Simulation summary

When Hg3Se (space group P4/mmm) is calculated with r2SCAN, the formation enthalpy is 0.0 eV/atom.
We ran r2SCAN on KCu3Se3 (space group Pm-3n) and found that its atomic volume is 22 A^3/atom.
When KTlNb2O6 (space group R3m) is calculated with r2SCAN, the net magnetic moment μ is 0.0 μB/atom.
We ran r2SCAN on Na5Li5Sb2 (space group P-3m1) and found that its atomic volume is 25 A^3/atom.